Simulation summary

BaSnTe [P-6m2]
functional: DFT (PBEsol)
frequency of the lowest Γ-point optical mode (negative values denote imaginary frequencies): 26.00 1/cm

Rb2SrSn2Se4 [C2/m]
functional: DFT (PBEsol)
shear modulus (VRH average): 10.87 GPa
Young's modulus (Voigt–Reuss–Hill average): 27.97 GPa
VRH Poisson's ratio: 0.286
longitudinal wave speed cL in a polycrystal: 2.791 km s⁻¹
transverse wave speed cT in a polycrystalline solid: 1.527 km s⁻¹
elastic-constant Debye temperature TD: 159.5 K

AgZnPO4 [I-4]
functional: SevenNet-0 (machine-learned potential)
shear modulus (VRH average): 17.56 GPa
Young's modulus (Voigt–Reuss–Hill average): 48.54 GPa
elastic tensor component C11: 98.42 GPa
elastic tensor component C12: 54.37 GPa
elastic tensor component C13: 60.59 GPa
elastic tensor component C33: 74.38 GPa

CdSnAsSb [No. 9]
functional: SevenNet-0 (machine-learned potential)
shear modulus (VRH average): 9.45 GPa
Young's modulus (Voigt–Reuss–Hill average): 26.23 GPa
VRH Poisson's ratio: 0.388
longitudinal wave speed cL in a polycrystal: 3.082 km s⁻¹
transverse wave speed cT in a polycrystalline solid: 1.317 km s⁻¹
elastic-constant Debye temperature TD: 138.7 K

Mg2Cd3S5 [Imm2], -1% biaxial strain in the (100) plane
functional: r2SCAN meta-GGA
maximum distance from Cd to its first-shell neighbors: 2.542 angstrom
strain along the (100) plane normal: 0.996 %

Rh3In [No. 139]
functional: vdW-DF-cx
formation enthalpy: -0.2 eV/atom

Cd2Ge2AsP3 [No. 5]
functional: HSE06 hybrid DFT
frequency of the lowest Γ-point optical mode (negative values denote imaginary frequencies): 61.48 1/cm

V3Cr2W7 [No. 71], biaxial ε∥ = +3.6%, (100) plane
functional: DFT (PBEsol)
average DOS within approximately ±0.4 eV of the Fermi level: 0.559 states/eV per atom
strain energy per atom: 46.12 meV/atom
mean in-plane stress σ∥ (positive = tensile): 13.31 GPa

NbWMo2Si8 [No. 123]
functional: rev-vdW-DF2
cell volume per atom: 14 Å3/atom

alpha-PbO2-type TiO2, biaxial ε∥ = -1.5%, (001) plane
functional: MACE-MPA-0 (machine-learned potential)
strain energy per atom: 4.661 meV/atom
mean in-plane stress σ∥ (positive = tensile): -4.851 GPa

InAl5As3P3 [No. 156]
functional: HSE06 hybrid DFT
frequency of the lowest Γ-point optical mode (negative values denote imaginary frequencies): 41.18 1/cm

Sc3YAl8 [No. 156]
functional: OFR2
average DOS within approximately ±0.4 eV of the Fermi level: 0.578 states/eV per atom